Calculated properties

Formula & Space group & System & Theory & Remark & Result \\
\hline
cubic VW(110) & Fd$\bar{3}$m & film 8.7 angstroms in thickness & r²SCAN & - & mean density of states in a window of roughly ±0.2 eV centred on E$_{F}$ 0.964 states/eV per atom \\
MnCoTe2 & P-4m2 & sheet, 1 layer & r2SCAN+rVV10 & - & magnetization M 1.35 μ_B/atom \\
cubic NbAg & Pm$\bar{3}$m & - & PET-OMAD-S (machine-learned potential) & - & V/N 17.4 Å3/atom \\
MgAl2S4 & I-42m & - & TM & - & reciprocal of the direction-averaged inverse hole effective mass 1.152 m_e \\
hexagonal SrCuZn & P$\bar{6}$2m & - & r2SCAN+D3(BJ) & - & V/N 21.6 Å3/atom \\
rhombohedral Zn$_{2}$PbMnO$_{6}$ & R3 & - & HLE16 & - & electron effective mass 1.33 m_e \\
chalcopyrite CuBSe$_{2}$ & I$\bar{4}$2d & iron dopant on a copper site (Fe$_{\mathrm{Cu}}$), 1 of 8 replaced & MACE-MPA-0+D3(BJ) (machine-learned potential) & - & energy of substitution 0.66 eV \\
TaW3S6Se2 & Pmm2 & As substituting for Se, 1 in 4 & PET-OMat-S (machine-learned potential) & doubtful: it includes the strain energy of another functional's geometry & energy of substitution 1.65 eV \\
Zr4Ag & I4/mmm & neutral C interstitial, 25-atom cell, Zr-rich & HSE06 & doubtful: it includes the strain energy of another functional's geometry & E$_{f}$ -1.75 eV \\
monoclinic CrRhPt$_{4}$ & Cm & - & PET-OMat-S (machine-learned potential) & - & bulk modulus K 213 GPa \\
InAlPAs & Cm & (010) surface, 8.2 Å film & WC & - & electron affinity 3.96 eV \\
orthorhombic W$_{2}$PtPd$_{3}$(110) & Pmm2 & film 4.5 angstroms in thickness & HSE06 & - & E$_{vac}$ − E$_{F}$ 5.00 eV \\
orthorhombic Co$_{6}$ZnCd$_{2}$Si$_{3}$ & Cmmm & - & HSE12 & - & mean density of states in a window of roughly ±0.4 eV centred on E$_{F}$ 0.267 states/eV per atom; excess enthalpy over a mechanical mixture of P4/mmm Co$_{2}$ZnSi and P4/mmm Co$_{2}$CdSi 17.61 meV atom⁻¹ \\
orthorhombic ordered GaAs$_{0.75}$Sb$_{0.25}$ & Pmm2 & neutral arsenic vacancy (V$_{\mathrm{As}}$) (site 2 of 2), 32-atom cell, μ$_{i}$ = μ$_{i}$(pure element) & r²SCAN & - & E$_{f}$ 3.51 eV \\
hexagonal VCoSi & P$\bar{6}$2m & neutral silicon vacancy (Vac$_{\mathrm{Si}}$) (next to 3 Co and 6 V), 27 atoms/cell & PBEsol & - & mean density of states in a window of roughly ±0.4 eV centred on E$_{F}$ 1.070 states/eV per atom; spin polarisation of the electronic states near the Fermi level 11.29 %; largest local magnetic moment (spin contribution) 0.412 Bohr magnetons \\
trigonal Hf$_{6}$CN$_{2}$(11$\bar{2}$0) & P$\bar{3}$1m & film 11.1 angstroms in thickness & r²SCAN & - & calculated energy gap 0.00 eV \\